Computed values

formula & space group & method & result \\
\hline
tetragonal P2 Pd2 Y1 & I4/mmm, No. 139 & r²SCAN & calculated density 7.34 g cm⁻³; ΔE vs. competing phases 46 meV per atom; cohesion energy 4.84 eV/atom; total DOS at the Fermi energy 0.24 per eV per atom \\
triclinic Er2 Ni2 Zr1 & P$\bar{1}$, No. 2 & r²SCAN & bulk modulus K 82 GPa \\
monoclinic Co1 Ge2 Mn1 & P2$_1$, No. 4 & r²SCAN & magnetic moment 0.0 μB/atom \\
Ca2Rh2In & Immm & r²SCAN & formation energy -0.6 eV/atom \\